With BLYP, we obtain for Cu$_{4}$SiGe (Imma, no. 74) (remark: doubtful: it includes the strain energy of another functional's geometry) an energy of formation of 0.20 eV/atom.

Calculations on GeSb$_{3}$ (R$\bar{3}$m, no. 166) with DFT (r2SCAN) yield an energy of formation of 0.11 eV/atom.

With DFT-PBEsol, we obtain for Hf$_{3}$Au$_{2}$Al (Fd$\bar{3}$m, no. 227) an energy of formation of -0.46 eV/atom.

Calculations on Be2SnSiSb2As2 (P1, no. 1) with DFT-PBEsol yield an energy of formation of -0.03 eV/atom.